Simulation summary

At the r2SCAN+rVV10 level, K₂Dy₂NpSe₆ (space group C2/m, no. 12) shows a hole effective mass along the a axis of 2.7 m_0 and a hole effective mass along [010] of 8.5 m_0.

At the DFT-r2SCAN level, Er₄Ir₇Ge₆ (space group Im3̄m, no. 229) shows a shortest Ir–Ge distance of 2.57 angstrom and a shortest Er–Ir distance of 2.94 angstrom.

According to DFT-HSE06, MgSn₂Se₄ (space group C2/m, no. 12) has a calculated smallest valence-to-conduction band separation at the same k-point of 1.09 eV, a bandgap calculated with spin–orbit coupling (SOC) of 0.72 eV and a calculated direct band gap with SOC of 1.07 eV.

At the DFT-r2SCAN level, K₂B₆H₆ (space group Fm3̄m, no. 225) shows an E_hull of 33 meV atom⁻¹, a cohesive energy per atom of 4.13 eV per atom and a density of 1.46 g/cc.

According to r2SCAN+U+rVV10, RbFe2Cl6 (space group C2) has a mean atomic volume of 30.8 Å³/atom.

At the r2SCAN+rVV10 level, C12H8CuN2O4 (space group Cc) shows a magnetic moment of 0.00 μB per atom.

At the DFT-r2SCAN level, CaPt₃In₂ (space group P6/mmm, no. 191) shows a shortest Pt–In distance of 2.71 angstrom and a shortest Ca–In distance of 3.31 angstrom.

According to DFT-r2SCAN, BaTaSbO₆ (space group P3̄1c, no. 163) has a conduction-band effective mass parallel to the ab plane of 0.53 m_0.

At the DFT-r2SCAN level, MnNiCuAl (space group F4̄3m, no. 216) shows a CIE 1976 lightness of 73, an a* of 1, a b* value of 3 and a metric chroma C*_ab of 4.

At the DFT-r2SCAN level, Zr₄RhGa (space group I422, no. 97) shows an ε_2^inter(0.5 eV) of 127, an ε_2^inter(0.75 eV) of 77, an ε_2^inter(1 eV) of 54, an ε_2^inter(1.25 eV) of 41, an ε_2^inter(1.5 eV) of 28 and an ε_2^inter(2 eV) of 17.

At the DFT-r2SCAN level, La₃Cu₄Al₄ (space group I4̄3m, no. 217) shows a spectral reflectance R(λ) at 450 nm of 56 %, a spectral reflectance R(λ) at 550 nm of 57 %, a spectral reflectance R(λ) at 633 nm of 55 % and a spectral reflectance R(λ) at 650 nm of 53 %.

According to DFT-r2SCAN, VNiPd₂As₂ (space group Pmc2₁, no. 26) has an unscreened plasma frequency of 1.63 eV, a v_F,rms of 2.01 ×10⁵ m/s, a figure of merit ρ_0λ of 39.9 ×10⁻¹⁶ Ω m², a minimum unscreened plasma frequency of 1.39 eV, a maximum plasma frequency of 1.74 eV and a ρλ product along the best axis of 35.5 ×10⁻¹⁶ Ω m².

According to DFT-HSE06, ordered SrI₀.₅Cl₁.₅ (space group Amm2, no. 38) has a calculated smallest valence-to-conduction band separation at the same k-point of 5.31 eV, a bandgap calculated with spin–orbit coupling (SOC) of 5.04 eV and a calculated direct band gap with SOC of 5.04 eV.

At the GW (G₀W₀@r2SCAN) level, Ag₂ZnSiS₄ (space group Pc, no. 7) shows a calculated band gap of 3.10 eV. In the lab, Ag2ZnSiS4 (Pc) shows an optical gap of 3.28 eV.

According to DFT-r2SCAN, Sr4CaMn2O6S2 (space group P-4m2) has a Sr-4d N(E_F) per eV per Sr atom of 0.007, a Ca-3d N(E_F) per eV per Ca atom of 0.005, a Mn-3d N(E_F) per eV per Mn atom of 0.44, an O-2p N(E_F) per eV per O atom of 0.14 and a S-3p N(E_F) per eV per S atom of 0.010.

At the DFT-r2SCAN level, Sc₅Pd₄Cu (space group P4/mmm, no. 123) shows a K_0 of 116 GPa.